Simulation summary

a-SiO₂ surface at a coverage of 4.1 OH/nm², gain peak (mostly the O-H stretch of OH bonded to Si) in the infrared difference spectrum (after less before, reacting groups only, field normal to the surface, 20 cm-1 line width) of the step O-H* + (O)2HfCl2* → (O)3HfCl* + HCl (earlier: HfCl4 binds at O-H and loses Cl as HCl, then the grafted group loses Cl as HCl to another O-H), cell covering 1.5 square nanometres by r2SCAN+rVV10 (remark: such values missed their lab check in r2SCAN+rVV10; one small patch, and a learned potential made the glass; the product may have lower forms) → harmonic frequency ω 3852 1/cm
Si (001) (2×1 phase, H-capped elsewhere), band of the Ge-H stretch of GeH bonded to Ge and two Si (2 modes per cell) at the reacting site after the step Cl* + H* → HCl(g) (with one atom from each of two neighbouring top atoms that aren't dimerised (GeH-Cl and GeH-H); each site atom also has an outer H), cell covering 2.4 square nanometres by r2SCAN+rVV10 (remark: the product may have lower forms) → intensity-weighted ⟨ν̃_harm⟩ 2074 1/cm, anharmonicity-corrected wavenumber (Morse model) 1993 1/cm, harmonic frequency of the deuterated isotopologue (D replacing H) 1476 1/cm
(0001) surface of β-Si₃N₄ bearing 6.0 NH₂ and 6.0 NH per square nanometer, band of the antisymmetric Si-C stretch of CH3 bonded to Si (mixed with the rock of CH3 bonded to Si; skeletal bend at Si bonded to two C, Cl and N; one mode per cell) at the reacting site after the step N-H* + SiMe3Cl → N-SiMe2Cl* + CH4, cell covering 1.5 square nanometres by rev-vdW-DF2 (remark: such values missed their lab check in r2SCAN+rVV10; the product may have lower forms) → harmonic frequency ω 781 1/cm